r2SCAN-D4//ωB97X-D3(BJ) predicts that gaseous Y(EtCp) (name: (ethylcyclopentadienyl)yttrium) (remark: not checked against measurements) has an E(neutral) − E(anion) at the anion's equilibrium geometry of 0.87 eV.
B2GP-PLYP-D3(BJ)//ωB97X-D3(BJ) predicts that gaseous SiCl2(NMe2)2 (name: dichlorobis(dimethylamino)silane) (remark: not checked against measurements; the ion is at best metastable) has an E(neutral) − E(anion) at the anion's equilibrium geometry of 1.92 eV.
B2GP-PLYP-D3(BJ)//ωB97X-D3(BJ) predicts that gaseous GaMe3(OH2) (name: aquatrimethylgallium) (remark: not checked against measurements; the ion is at best metastable) has an anion VDE (anion is a weakly bound complex of fragments) of 1.06 eV.
PBE0-D3(BJ)//ωB97X-D3(BJ) predicts that gaseous PtBr4 (name: platinum tetrabromide) (remark: not checked against measurements) has an E(neutral) − E(anion) at the anion's equilibrium geometry of 4.67 eV.
ωB97M-V//ωB97X-D3(BJ) gives gaseous ZrCl(OMe) (name: chloro(methoxo)zirconium) (remark: not checked against measurements) an E(neutral) − E(anion) at the anion's equilibrium geometry of 1.16 eV.
ωB97M-V//ωB97X-D3(BJ) predicts that gaseous FeCl(CO)3 (name: tricarbonylchloroiron) (remark: not checked against measurements) has an E(neutral) − E(anion) at the anion's equilibrium geometry of 2.99 eV.
B2GP-PLYP-D3(BJ)//ωB97X-D3(BJ) gives gaseous CH2I2 (name: diiodomethane) (remark: not checked against measurements; not a one-electron transition, so may not be a spectrum's first strong band) an anion VDE (anion is a weakly bound complex of fragments) of 3.21 eV.
ωB97M-V//ωB97X-D3(BJ) predicts that gaseous CuCp(C2Me2) (name: (2-butyne)(cyclopentadienyl)copper) (remark: not checked against measurements; the ion is at best metastable) has an E(neutral) − E(anion) at the anion's equilibrium geometry of 2.10 eV.
B2GP-PLYP-D3(BJ)//ωB97X-D3(BJ) gives gaseous Et2S2 (name: diethyl disulfide) (remark: not checked against measurements) an E(neutral) − E(anion) at the anion's equilibrium geometry of 1.81 eV.
ωB97M-V//ωB97X-D3(BJ) predicts that gaseous SnMe3(OCH2CF3) (name: trimethyl(2,2,2-trifluoroethoxo)tin) (remark: not checked against measurements; the ion is at best metastable) has an E(neutral) − E(anion) at the anion's equilibrium geometry of 1.83 eV.
r2SCAN-D4//ωB97X-D3(BJ) predicts that gaseous RuHF3 (name: trifluorohydridoruthenium) (remark: not checked against measurements) has an E(neutral) − E(anion) at the anion's equilibrium geometry of 3.67 eV.
r2SCAN-D4//ωB97X-D3(BJ) predicts that gaseous Ir(EtCp)(CO) (name: carbonyl(ethylcyclopentadienyl)iridium) (remark: not checked against measurements) has an E(neutral) − E(anion) at the anion's equilibrium geometry of 1.72 eV.